Computed values

Crystal & Space group & System & Functional & Calculated lowest direct band-gap energy E_dir [eV] \\
\hline
wulfenite (PbMoO4) & I41/a & (001) surface, 12.0 Å film & WC & 2.735 \\